Calculated properties

We ran PBE on Hf2NTe in Pmm2, No. 25 and found that its unit cell dimension a is 3.262 Å, its b lattice parameter is 3.401 Å, its cell parameter along the c axis is 6.485 Å, its mass density is 11.51 g cm⁻³ and its ⟨d_NN⟩ is 2.516 Å.

When ordered Ba0.5Sr0.5PtO3 in P-6m2, No. 187 (pressurized to 7.5 GPa) is calculated with r2SCAN, the unit cell dimension a is 5.418 Å, the cell parameter along the c axis is 5.407 Å, the mass density is 8.591 g cm⁻³, the ⟨d_NN⟩ is 2.161 Å, the shortest Sr–X distance (X in the first shell) is 2.710 Å and the largest Sr–ligand distance in the first coordination shell is 2.710 Å.

We ran PBE on YScAl2N4 (yttrium scandium aluminum nitride) in Pmm2, No. 25 and found that its unit cell dimension a is 3.079 Å, its b lattice parameter is 4.592 Å, its cell parameter along the c axis is 6.189 Å, its mass density is 4.627 g cm⁻³, its ⟨d_NN⟩ is 2.112 Å and its shortest Al–X distance (X in the first shell) is 2.032 Å.

We ran PBE on RbTlBi2O4 (rubidium thallium bismuth oxide) in C2, No. 5 (-1% uniaxial strain parallel to [100]) and found that its unit cell dimension a is 7.740 Å, its mass density is 6.798 g cm⁻³, its ⟨d_NN⟩ is 2.273 Å, its shortest O–X distance (X in the first shell) is 2.109 Å and its ⟨ε_⊥⟩ is 0.486 %.

We ran PBEsol on ordered Cd0.25Mg0.75S0.5Se0.5 in Cmm2, No. 35 (-0.75% (001) biaxial strain) and found that its unit cell dimension a is 8.182 Å, its b lattice parameter is 8.193 Å, its cell parameter along the c axis is 5.889 Å, its mass density is 3.427 g cm⁻³, its ⟨d_NN⟩ is 2.491 Å and its shortest Se–X distance (X in the first shell) is 2.551 Å.

When Ge2Au2Te5 in P-3m1 (P-3m1 order with 29% unlike pairs) is calculated with rVV10, the unit cell dimension a is 4.266 Å, the cell parameter along the c axis is 15.51 Å, the mass density is 7.994 g cm⁻³ and the ⟨d_NN⟩ is 2.955 Å.

We ran r2SCAN on ordered Hg0.25Zn0.75S0.5Se0.5 in Cm, No. 8 (-1.5% uniaxial strain parallel to [100]) and found that its unit cell dimension a is 26.64 Å, its b lattice parameter is 3.987 Å, its cell parameter along the c axis is 6.986 Å, its mass density is 5.715 g cm⁻³, its ⟨d_NN⟩ is 2.391 Å and its shortest Hg–X distance (X in the first shell) is 2.515 Å.

We ran PBEsol on Zn2GaAl3O8 in Cm (+3% uniaxial strain along [010]) and found that its unit cell dimension a is 17.07 Å, its b lattice parameter is 3.183 Å, its cell parameter along the c axis is 5.262 Å, its mass density is 4.787 g cm⁻³, its ⟨d_NN⟩ is 1.899 Å and its shortest Zn–X distance (X in the first shell) is 1.948 Å.

We ran PBE+U on CdCrAlO4 (cadmium chromium aluminum oxide) in Imma, No. 74 and found that its unit cell dimension a is 5.988 Å, its b lattice parameter is 6.193 Å and its cell parameter along the c axis is 8.618 Å.

When ordered BaHf0.5Zr0.5O3 in P4/mmm, No. 123 (+2.25% uniaxial strain parallel to [001]) is calculated with PBEsol, the unit cell dimension a is 4.154 Å, the cell parameter along the c axis is 8.534 Å, the mass density is 7.220 g cm⁻³, the ⟨d_NN⟩ is 2.257 Å, the shortest Hf–X distance (X in the first shell) is 2.077 Å and the ⟨ε_⊥⟩ is -0.435 %.

When PdPt2Te3 in Cmc21 (+1% biaxial strain in the (001) plane) is calculated with PBE, the unit cell dimension a is 4.300 Å, the b lattice parameter is 22.46 Å, the cell parameter along the c axis is 5.628 Å, the mass density is 10.75 g cm⁻³, the ⟨d_NN⟩ is 2.812 Å and the shortest Pd–X distance (X in the first shell) is 2.811 Å.

When zinc-blende InAs in F-43m, No. 216 is calculated with PBEsol, the unit cell dimension a is 6.088 Å, the mass density is 5.587 g cm⁻³, the ⟨d_NN⟩ is 2.636 Å, the shortest As–X distance (X in the first shell) is 2.636 Å and the largest As–ligand distance in the first coordination shell is 2.636 Å. In the lab, it shows a = 6.05 Å (single crystal, 300 K) and a density of 5.5 g/cm³ (solid at its melting point).